TaF5 adsorbed on α-cristobalite SiO2(101) with 2.4 OSiMe3 and 2.4 OH per nm², coverage 0.61 per nm², intact / ωB97M-V//r2SCAN+rVV10 (remark: not checked against measurements; distant slab atoms move, so it may depend on the cell's size; one of several forms of this termination; counts from the monomer, though the vapour can be largely dimers) / electronic adsorption energy ΔE_ads, exothermic negative -1.23 eV
one F atom replacing one O atom in a-InGaZnO4 at a reduced density of 5.24 g/cm³, O site originally coordinated by two Zn (1.99, 2.00 Å) and two In (2.05, 2.16 Å), Fermi level at the CBM, relative to ½F2 and ½O2 / DD-PBE0 (remark: a learned potential made the glass; not checked against measurements; one site in one model; the ion has left its site, so it's more like an interstitial near a neutral vacancy) / formation energy of the defect in the -1 charge state -0.60 eV
Ru (P6_3/mmc, hexagonal), ledge along [-12-10] on the (10-10)-oriented surface, single-height step modelled by the stepped (40-41) surface without reconstruction, terraces 16.9 Å across ending in two closely spaced planes, edge termination ranked second in stability by PBEsol, whose most undercoordinated atom is 6-coordinate Ru / RPBE on rescaled PBEsol geometries (remark: such dipoles came out smaller than the few measured ones) / step dipole moment per repeat unit (positive when it reduces the work function) 0.290 D
Pca2_1 HfO2 (101) slab in vacuum (8 cation layers), polar axis ∥ c, double-sided H2O adsorption at 5 per 36 Å² per face / r2SCAN+rVV10 (remark: not checked against measurements; it may have no barrier to the lower form; only metastable) / mean Bader charge of H2O bound to no cations (at the polarization's negative face) 0.01 e / average M–H2O bond length for H2O attached to 1 metal center at the P− surface 2.21 Å / average net Bader charge of 1-fold cation-coordinated H2O at the negative polar surface -0.02 e
gas-phase reaction GeH3(CF3) → GeH2 + CHF3 / ωB97M(2)//PBE0-D3(BJ) (remark: the same calculation in ωB97M-V missed its lab check) / one-step activation enthalpy at 298 K 265.5 kJ/mol
Si3H8* + Cl* → SiH3SiH2SiH2* + HCl* on the Si-terminated IrSi(011) surface (b < a < c) / rev-vdW-DF2 (remark: not checked against measurements; an adsorbate has partly split) / surface reaction energy ΔE, each adsorbate in its own cell -0.73 eV
amorphous 2:1:1 indium-gallium-zinc oxide, In atom (neighbours O at 2.11, 2.13, 2.14, 2.21 and 2.27 Å; nearest metal Ga at 3.29 Å; 4.88 Å from the defect) at an O vacancy (charge +1; the missing O was bonded to 4 In; nearest metals In at 1.9 Å, In at 2.3 Å, In at 2.5 Å, In at 2.7 Å and In at 3.6 Å) / LAK on r2SCAN geometries (remark: a learned potential made the glass; this form is never the stable one in HSE06) / site-projected s spin magnetisation (PAW sphere) 0.002 electrons / p spin population ρ_p inside the atom's PAW sphere 0.001 electrons / d-orbital spin population in the atom's PAW sphere 0.001 electrons
O vacancy with extra SH, near the a-Al2O3/a-InGaZnO4 interface, at a depth of 0.2 Å in amorphous InGaZnO4 from interface 1 / HSE06 (remark: one site in one model; the passivant doesn't stay bonded at the defect) / net spin moment of the cell at charge +3 0.00 μ_B
aqueous reaction H3PO4 + Nb(O)(OH)2(NHNb(O)(OH)2) → P(O)(OH)2(ONb(O)(OH)2) + Nb(O)(OH)2(NH2), non-ionized species at 1 mol·L⁻¹ in pure water, solvent not modeled explicitly / LC-ωPBE-D3(BJ)/SMD//B3LYP-D4 (remark: checked against only a few measurements) / G(products) − G(reactants) at 25 °C -73.7 kJ/mol
amorphous In-Zn oxide (In:Zn = 1:2), O atom (bonded to 2 In and 2 Zn; 2.58 Å from the defect) at interstitial H (charge -1; as H on metal; nearest metals Zn at 1.6 Å, In at 2.0 Å, Zn at 2.3 Å, Zn at 2.8 Å and In at 3.3 Å) / r2SCAN (remark: not checked against measurements; a learned potential made the glass; usually not the lowest form at this charge; without the cell's charged background, about 0.2 eV higher per unit of positive charge; with the core hole its sign may differ) / initial-state O 1s core-level binding energy shift relative to the O average in the defect-free film -0.39 eV / defect-induced initial-state shift in the O 1s binding energy of the same atom -0.51 eV
glassy Ga2O3, O atom (bonded to 3 Ga; 3.62 Å from the defect) at an O vacancy (charge 0; the missing O was bonded to 3 Ga; nearest metals Ga at 1.6 Å, Ga at 1.6 Å, Ga at 3.0 Å, Ga at 3.1 Å and Ga at 3.8 Å) / HSE06 on r2SCAN geometries (remark: such values missed their lab check; a learned potential made the glass) / ¹⁷O QCC (C_Q) 4.07 MHz
a 4-atom Ti cluster on Ir(111), lowest heaped or upright form / r2SCAN+rVV10 / d_min(Ti-Ti) in the cluster 2.76 Å / distance to the nearest surface Ir atom 2.43 Å / Bader net charge on the supported cluster (positive = electron-deficient) 3.17 e / net spin magnetization of the cluster by Hirshfeld partitioning 4.4 μ_B / binding energy of the cluster to the surface, relative to the free cluster in the same frozen geometry (positive if bound) 15.06 eV
the gas-phase dissociative ionization e⁻ + SiBr2I2 → SiBrI2⁺ + Br + 2 e⁻ / ωB97M-V//ωB97X-D3(BJ) (remark: not checked against measurements) / 0 K thermochemical limit for the reaction 10.94 eV
4H-CSi, F in an interstitial position next to a F substitutional on C (F_i–F_C), 4H polytype, charge +2, on the C site with 4 Si at 1.89 Å, atom: Si with 1 F at 1.80 Å and 3 C at 1.82 to 1.85 Å, 1.8 Å from the defect / PBEsol ΔSCF on r2SCAN geometries (remark: such values missed their lab check; the frozen core may make Si's shifts 10 to 20% too large) / Si 2p binding energy shift with respect to the corresponding site in the pristine bulk 1.86 eV / Si 2p binding energy minus its site-averaged value in the defect-free lattice 1.84 eV
gas-phase reaction TeH(NMe2) → Te + HNMe2 / PBE0-D3(BJ) (remark: not checked against measurements; the products need a change of spin) / one-step activation enthalpy at 298 K 129.9 kJ/mol / activation entropy ΔS‡ at T = 298 K and p = 1 bar for a single step -5 J/(mol K)
perovskite cell of 4 SrTiO3 units with 1 of its titanium atoms replaced by hafnium, epitaxial (111) film, misfit strain -2%, P1 symmetry, a ≤ b ≤ c in pseudocubic notation / PBEsol on r2SCAN+rVV10 geometries (remark: this method missed its lab check; for one orientation of the dopants) / aa component of the electronic dielectric tensor 5.70 / ε^∞_bb 5.71 / high-frequency relative permittivity parallel to the c axis 5.62